DFT results

ZrSnTe in No. 129, wavelength: 633, thickness: 10
functional: r2SCAN+rVV10, from the optical spectrum
Drude plasma frequency: 2.31 eV

SrAl$_{4}$ in No. 139
functional: r2SCAN, from the optical spectrum
Drude plasma frequency: 4.39 eV

CaPd in No. 63
functional: r2SCAN, from the optical spectrum
Drude plasma frequency: 3.08 eV

Ta$_{3}$SiC$_{2}$S$_{4}$ in No. 164
functional: r2SCAN+rVV10, from the optical spectrum
Drude plasma frequency: 3.79 eV

NaSn2 in P6/mmm
functional: r2SCAN, from the optical spectrum
Drude plasma frequency: 5.67 eV

PtGaGe in P4/nmm
functional: r2SCAN, from the optical spectrum
Drude plasma frequency: 6.42 eV

Ag$_{2}$Ta$_{3}$TeS$_{6}$ in No. 38
functional: r2SCAN, from the optical spectrum
Drude plasma frequency: 2.17 eV

Hf$_{3}$Si$_{2}$ in No. 127
functional: r2SCAN, from the optical spectrum
Drude plasma frequency: 3.58 eV

SrRe$_{2}$P$_{2}$ in No. 139
functional: r2SCAN, from the optical spectrum
Drude plasma frequency: 4.78 eV

Sr2Ca2Hg in I4/mmm
functional: r2SCAN, from the optical spectrum
Drude plasma frequency: 3.72 eV

Mg$_{2}$PtZn in No. 225
functional: r2SCAN+rVV10, from the optical spectrum
Drude plasma frequency: 7.95 eV

W$_{2}$BeB in No. 38, wavelength: 633, thickness: 10
functional: r2SCAN, from the optical spectrum
Drude plasma frequency: 6.06 eV

Li$_{3}$Ge in No. 225, wavelength: 555, thickness: 10
functional: PBEsol, from the optical spectrum
Drude plasma frequency: 5.96 eV

NbBr$_{2}$F in No. 12
functional: r2SCAN, from the optical spectrum
Drude plasma frequency: 1.82 eV

Mg2Pd5Ga3 in R-3m, wavelength: 633, thickness: 10
functional: PBEsol, from the optical spectrum
Drude plasma frequency: 7.02 eV

Cs$_{4}$Te$_{2}$Cl$_{3}$ in No. 123
functional: r2SCAN+rVV10, from the optical spectrum
Drude plasma frequency: 3.94 eV

ordered CaMg$_{0.5}$Hg$_{0.5}$ in No. 225, wavelength: 555, thickness: 10
functional: PBEsol, from the optical spectrum
Drude plasma frequency: 5.18 eV

BaCu$_{2}$Ge$_{2}$ in No. 139
functional: r2SCAN, from the optical spectrum
Drude plasma frequency: 5.19 eV

RbPt$_{4}$Si$_{4}$ in No. 87
functional: r2SCAN, from the optical spectrum
Drude plasma frequency: 3.22 eV

La$_{4}$H$_{9}$ in No. 123, wavelength: 633, thickness: 10
functional: r2SCAN+rVV10, from the optical spectrum
Drude plasma frequency: 2.81 eV

SrY$_{4}$Se$_{5}$ in No. 166
functional: r2SCAN+rVV10, from the optical spectrum
Drude plasma frequency: 3.99 eV

HfWSi in No. 216
functional: r2SCAN, from the optical spectrum
Drude plasma frequency: 3.15 eV

SrMgIn in Pnma
functional: r2SCAN, from the optical spectrum
Drude plasma frequency: 2.98 eV

SrCd$_{4}$ in No. 139, wavelength: 300, thickness: 10
functional: PBEsol, from the optical spectrum
Drude plasma frequency: 6.35 eV

Th$_{2}$O$_{2}$Te$_{3}$ in No. 99, wavelength: 633, thickness: 10
functional: PBEsol, from the optical spectrum
Drude plasma frequency: 4.74 eV

HfB$_{12}$ in No. 225, wavelength: 633, thickness: 10
functional: r2SCAN, from the optical spectrum
Drude plasma frequency: 6.75 eV

Mg2PdIn in P4/mmm
functional: r2SCAN+rVV10, from the optical spectrum
Drude plasma frequency: 7.50 eV

LiIn$_{3}$Bi in No. 107
functional: r2SCAN+rVV10, from the optical spectrum
Drude plasma frequency: 6.71 eV

Li5Mg2In2Al in R-3m, wavelength: 300, thickness: 10
functional: PBEsol, from the optical spectrum
Drude plasma frequency: 5.63 eV

Sr$_{2}$AgZn$_{3}$ in No. 44
functional: r2SCAN, from the optical spectrum
Drude plasma frequency: 4.87 eV

CaZnGa in No. 44
functional: r2SCAN, from the optical spectrum
Drude plasma frequency: 3.95 eV

SrSn$_{2}$Bi in No. 123, wavelength: 633, thickness: 10
functional: PBE, from the optical spectrum
Drude plasma frequency: 6.57 eV